Si3Ge (P-4m2) with Sn on 0.521% of the Si sites (1.9×10²⁰ cm⁻³), ordered alloy, periodic array of neutral dopants, site beside 2 Si and 2 Ge, at the undoped r2SCAN lattice, site symmetry mm2, no spin-orbit coupling by r2SCAN (remark: the same calculation in HSE06 missed its lab check; another form is close in energy, and other methods may prefer it) => calculated ΔE_g on doping (host-like band edges) -0.008 eV
a-InGaO (In:Ga = 1:5), Ga atom (bonded to 5 O; 3.34 Å from the defect) at an O vacancy holding one H (charge +1; as H on metal; the missing O was bonded to 3 Ga; nearest metals Ga at 1.9 Å, Ga at 2.1 Å, Ga at 2.4 Å, Ga at 3.4 Å and Ga at 3.6 Å) by r2SCAN (remark: such values missed their lab check; a learned potential made the glass; includes a lasting rearrangement of the glass) => nuclear quadrupole coupling constant C_Q of ⁷¹Ga 3.4 MHz, η (EFG) 0.69
beryllium-doped HfO₂ in the polar Pca2_1 phase, Be on 3.12% of cation sites with compensating V_O on 1.56% of O sites, film orientation (001), -2% biaxial strain, Hf₃₁BeO₆₃ simulation cell, one quasi-random structure by PBEsol (remark: not checked against measurements) => calculated energy band gap (counting any defect levels) 3.8 eV
sapphire (Al₂O₃), (Hᵢ + Ca_Al) complex, charge +2, spin 1, about C1 symmetry, nucleus: O with 3 Al at 1.86 to 1.94 Å and 1 Ca at 2.15 Å, 2.15 Å from the atom with the most spin by PBEsol on HSE06 geometries => ¹⁷O isotropic hyperfine coupling constant -22.1 MHz, anisotropic ¹⁷O hyperfine coupling constant b (A∥ = a + 2b) -28.0 MHz, electric quadrupole interaction constant eQV_zz/h of O-17 -4.65 MHz, ∫(ρ↑ − ρ↓) dV over the atom's Voronoi cell 0.347 electrons
alpha-quartz GeO₂, Al_Ge center, total spin moment of 2 μB in the +1 charge state and 1 μB in the 0 charge state, with a metastable structure in the 0 charge state by HISS (remark: such values missed their lab check) => photon energy of vertical emission on electron capture at charge +1, if radiative 3.99 eV, optical ionization energy (vertical) for hole detrapping from charge +1 2.92 eV
hexagonal La2O3 (space group P-3m1), C on La's site, net spin 1 μB at charge -4 and 0 μB at charge -5 by HSE06 (remark: the same atoms are lower as another defect; an unsure charge correction; the host also self-traps holes; such values missed their lab check) => emission bandwidth at 0 K for hole capture by a center of charge -5 0.42 eV
monolayer of WSe2, one impact of a neutral 35 eV Ar atom, incident along the normal, aimed at a point 0.1 Å from the middle of the widest gap between the top atoms, on a line that passes 1.81 Å from Se at the top and 1.94 Å from Se at the top, slab at 0 K, depths below the host's highest atom, negative above it by r2SCAN molecular dynamics (remark: one trajectory, not a mean) => potential energy change at 28.4 fs 17.91 eV, potential energy change at 36.9 fs 18.23 eV, potential energy change at 83.9 fs 21.98 eV, potential energy change at 186 fs 22.03 eV, potential energy change at 237.3 fs 16.19 eV, potential energy change at 265.1 fs 4.52 eV
HfC (space group Fm3̄m, no. 225), Ti diffusing by the vacancy mechanism, substituting for Hf, as a complex with a vacant Hf site by r2SCAN => Bader charge on Ti in the most stable configuration 1.76 e, local magnetic moment on Ti in the most stable configuration 0 Bohr magnetons, relaxation volume Ω_rel of the lowest-energy state -2.3 Å3, nearest titanium-carbon separation in the lowest-energy state 2.09 Å
amorphous In-Ga-Zn oxide (In:Ga:Zn = 1:2:1), 99 O atoms, defect-free, quenched sample 8 by HSE06 on r2SCAN geometries (remark: such values missed their lab check; a learned potential made the glass) => average magnitude of the ¹⁷O quadrupole coupling constant C_Q over all O atoms 4.10 MHz, average absolute ¹⁷O NQCC (C_Q) across the 55 sites bonded to 3 metal cations 5.27 MHz, average absolute ¹⁷O NQCC (C_Q) across the 43 sites bonded to 4 metal cations 2.58 MHz
otherwise H-passivated (111) surface of Si, band of the Si-H stretch of SiH bonded to two Cl and Si (one mode per cell) at the reacting site after the step SiHCl3(g) → SiHCl2* + Cl* (at two neighbouring top atoms (bare Si and bare Si)), 1.2 nm² supercell by rev-vdW-DF2 (remark: the product may have lower forms) => bond length averaged over the stretching bonds 1.492 Å
monoclinic HfO₂ (space group P2₁/c, no. 14), (Zr_Hf + Lu_Hf) complex, charge 0, spin 1/2, about C1 symmetry, nucleus: Lu with 7 O at 2.14 to 2.33 Å, part of the defect, 2.25 Å from the atom with the most spin by r2SCAN on HSE06 geometries (remark: the isotropic part lacks core polarization) => ¹⁷⁵Lu isotropic hyperfine coupling constant A_iso -21.4 MHz, anisotropic ¹⁷⁵Lu hyperfine constant b (A∥ = a + 2b) 2.07 MHz
monoclinic ZrO₂, Ir_Zr center, charge -3, atom: Zr with 7 O at 2.09 to 2.29 Å and 1 Ir at 2.68 Å, 2.7 Å from the defect by r2SCAN ΔSCF (remark: such values missed their lab check, which had only other elements) => change in zirconium 3d binding energy from its perfect-crystal value -1.21 eV, initial-state contribution to the Zr 3d core-level shift relative to the perfect crystal -0.91 eV, ΔE_B(Zr 3d) due to final-state effects (vs. the pristine host) -0.30 eV
reaction [Y(C₂H₃O₂)(H₂O)₆]²⁺ ⇌ [Y(C₂H₃O₂)(OH)(H₂O)₅]⁺ + H⁺ in aqueous solution, ligand, in any protonation state: acetate by r2SCAN-D4/SMD//B3LYP-D4 with 12 explicit outer waters (remark: the same calculation in ωB97M-V/SMD missed its lab check; the method's mean absolute error on like measurements is 2.6 log units) => acid dissociation exponent at 25 °C 5.4
rutile SnO2 (space group P42/mnm), Ta on Sn's site next to Zn on Sn's site, charge 0, spin 1/2, about Cs symmetry, nucleus: Sn with 6 O at 2.00 to 2.17 Å, 2.17 Å from the atom with the most spin by r2SCAN on HSE06 geometries (remark: the isotropic part lacks core polarization) => isotropic component of the tin-119 hyperfine tensor 125 MHz, anisotropic part (A∥ − a)/2 of the ¹¹⁹Sn hyperfine interaction 6.01 MHz
Ga-substituted perovskite SrZrO₃ (1 Ga_Zr + 1 H_i per 8 f.u.), lowest-energy configuration found, zero stress, space group P1, pseudocubic axes with a ≤ b ≤ c by PBEsol (remark: not checked against measurements; the cell is polar, so this may be a frozen ferroelectric's response; includes local shifts around the defects) => ionic polarisation (point-charge model, formal valences) 1.4 μC/cm2
reaction Hf(N(CH3)2)4(NH)* → Hf(N(CH3)2)3(NH)* + N(CH3)2* on Hf/N-terminated HfN(100) by r2SCAN+rVV10//rev-vdW-DF2 (remark: this method puts whole depositions too far uphill) => reaction energy E_rxn, non-interacting separate adsorbates -0.22 eV
reaction ScCp2Cl* → ScCpCl* + (Cp)* on Al/Sc-terminated Al3Sc(111) precovered with 10.3 H per nm², 2.03 nm² surface supercell by r2SCAN+rVV10//rev-vdW-DF2 (remark: the same calculation in rev-vdW-DF2 missed its lab check on clean surfaces' barriers; DFT didn't follow the whole path) => forward barrier E_a,fwd, referenced to the adsorbed reactant 1.14 eV
hydroxylated ZnO(101̄0) surface of wurtzite with 3.0 terminal OH, 3.0 bridging OH and 3.0 H₂O molecules per nm², adsorbed product of the step O-H* + WF6 → O-WF5* + HF, coverage 0.75 × 10¹⁴ cm⁻² by r2SCAN on r2SCAN+rVV10 geometries (remark: the product may have lower forms) => ΔVL on adsorption with respect to the adsorbate-free substrate 0.92 eV
bixbyite In₂O₃ (space group Ia3̄, no. 206), (Ti_In + Mg_In) complex, most stable configuration of each charge state by HSE06 (remark: not checked against measurements) => change in defect formation energy at -1.5% volumetric strain under hydrostatic deformation, charge state 0 -204 meV, change in defect formation energy at +1.5% volumetric strain under hydrostatic deformation, charge state 0 190 meV, formation energy relative to the unstrained crystal at -2% biaxial strain in the (001) plane, most stable orientation, defect charge 0 -306 meV, formation energy relative to the unstrained crystal at +2% biaxial strain in the (001) plane, most stable orientation, defect charge 0 234 meV, formation enthalpy change of the defect in charge state 0 with uniaxial loading along [110] to -1% strain, preferred orientation -58 meV, formation enthalpy change of the defect in charge state 0 with uniaxial loading along [110] to +1% strain, preferred orientation 37 meV
SiO₂(101) surface in the α-cristobalite phase with a silanol number of 4.9 OH/nm² (single silanols), etch step (*NH)(*O)2SiF + HF(g) + H2O(g) → (*NH)(*O)SiF2 + *OH + H2O(g) (HF breaking the Si-O back bond, with H2O as the proton's relay; NH in place of one of the site's O neighbours), 1.63 nm² supercell by HSE06-D3(BJ)//r2SCAN+rVV10 (remark: r2SCAN+rVV10 missed its lab check on barriers) => ΔE‡ relative to the adsorbed reactants 1.38 eV, ΔE‡ measured from the separated reactants 0.10 eV
amorphous InGaZnO4, Zn atom (bonded to 4 O; 2.67 Å from the defect) at interstitial H (charge -1; as H on metal; nearest metals Ga at 1.7 Å, Zn at 1.7 Å, Zn at 2.7 Å, Ga at 3.3 Å and Ga at 3.3 Å) by r2SCAN (remark: such values missed their lab check; a learned potential made the glass; usually not the lowest form at this charge; includes a lasting rearrangement of the glass) => ⁶⁷Zn quadrupole coupling constant (C_Q) -19.8 MHz, η (EFG) 0.76
Zn_Hf near the a-HfO₂/a-In₃GaZn₂O₈ interface, within a-In₃GaZn₂O₈, 0.1 Å beyond interface 1, first shell of 6 O by TASK (remark: one site in one model; involves a charge at which the stack's own anions bond to each other; the same calculation in HSE06 missed its lab check) => effective U for charge state -1 -0.45 eV
wurtzite-type AlN(0001) capacitor with Ti-terminated TiN(111) electrodes at zero bias, 8 cation planes thick, rock-salt TiN strained to fit the film, abrupt single-domain model, with 1/3 N removed for each outermost cation at its top interface, polarized away from the top interface by RPBE on r2SCAN+rVV10 geometries (remark: not checked against measurements) => normal component of the electric field within the film (negative if directed against the polarisation) 6.9 MV/cm
B4 ZnO with 8.33% S occupancy of the anion site, single-domain configuration, supercell of Zn₄₈O₄₄S₄, σ_ij = 0 for all components by HSE06 (remark: not checked against measurements) => piezoelectric tensor element e33 1.10 C m⁻², piezoelectric tensor element e31 -0.52 C m⁻², piezoelectric tensor element e15 -0.41 C m⁻², effective piezoelectric stress coefficient e31,f of a clamped film -1.02 C m⁻²
N vacancy close to the GaN(11̄00)/Si₃N₄ interface, within a-Si₃N₄, 4.1 Å beyond interface 2, first shell of 3 Si by HSE06 (remark: one site in one model) => integrated spin density in charge state +1 0.00 Bohr magnetons, minimum silicon–silicon separation across the vacancy in the +1 charge state 2.47 Å
gaseous InCl(OiPr), name: chloro(isopropoxo)indium by binary-encounter-Bethe (BEB) theory on G0W0 levels//ωB97X-D3(BJ) (remark: not checked against measurements) => k_ion (Maxwellian electrons, k_BT = 2 eV) 4.8e-16 m³/s, k_ion (Maxwellian electrons, k_BT = 3 eV) 3.8e-15 m³/s, k_ion (Maxwellian electrons, k_BT = 5 eV) 2.5e-14 m³/s, k_ion (Maxwellian electrons, k_BT = 10 eV) 1.3e-13 m³/s
Ge(111), with one Br on each top Ge atom, etch step (*Ge)3GeBr + H2O(g) → (*Ge)3Ge(OH) + HBr(g) (H2O replacing Br), 1.25 nm² cell by ωB97M-V//r2SCAN+rVV10 with a CCSD(T) cluster correction (remark: not checked against measurements) => adsorption energy of the unreacted molecule (negative = exothermic) -0.13 eV, overall reaction energy, separated reactants to separated products 0.73 eV, energy of the adsorbed product state with respect to the separated reactants 0.43 eV, energy to desorb the gaseous product 0.30 eV
the reaction (CH3)2NNH2* → N(CH3)2* + NH2* on Ru(0001) precovered with 1.3 PhEt per nm², 1.59 nm² cell, PhEt: ethylbenzene by harmonic transition-state theory on r2SCAN+rVV10//rev-vdW-DF2 (remark: the same calculation in rev-vdW-DF2 missed its lab check on clean surfaces' barriers; any barrier to entering the layer is left out; may be too fast, as any rise to the separated fragments isn't counted) => log10 γ (reaction probability per gas-phase collision with the surface, no blocking by the layer, 300 °C) 0.0
the transition state for diffusion of P into the Si-terminated PtSi(011) surface, axes b < a < c, 1.3 P atoms/nm², between its most stable site on the surface and that up to 2.37 Å deep by rev-vdW-DF2 (remark: the saddle leads to a state with a displaced host atom) => maximum host-atom displacement 1.53 Å, elastic energy of the host crystal 2.77 eV
interstitial H atom near the interface of a SiO₂ layer on Ge(001), distance to interface 2 = 0.4 Å, in a-SiO₂, CN(O) = 1 at q = +1, CN(O) = 1 at q = -1 by TASK (remark: one site in one model; one charge is only metastable; includes a wider rearrangement of the stack; its rebonding leaves an atom further out short of a bond; the H stays a proton, with its electrons on the stack's own atoms; its depth differs with its charge; the same calculation in HSE06 missed its lab check) => ε(0/-1) − E_VBM, Ge -0.08 eV
amorphous multicomponent oxide with In, Ga and Zn cations in a mole ratio of 5:1:6, In atom (bonded to 6 O; 2.72 Å from the defect) at interstitial H (charge +1; as a hydroxyl; nearest metals Zn at 2.4 Å, In at 2.5 Å, In at 2.6 Å, In at 2.7 Å and In at 3.0 Å) by r2SCAN (remark: such values missed their lab check, which had only other elements; a learned potential made the glass; the structure isn't a minimum in HSE06; the sign means little, as η is near 1) => ¹¹⁵In quadrupolar coupling constant C_Q -58 MHz, η (EFG) 0.92
the reaction HCOOH* → CHOH* + O* on Ir(211) precovered with 1.6 (EtCp) per nm², 1.82 nm² cell by r2SCAN+rVV10//rev-vdW-DF2 (remark: the same calculation in rev-vdW-DF2 missed its lab check on clean surfaces' barriers) => forward barrier E_a,fwd, referenced to the adsorbed reactant 0.69 eV, reverse E_a relative to isolated adsorbed products 1.46 eV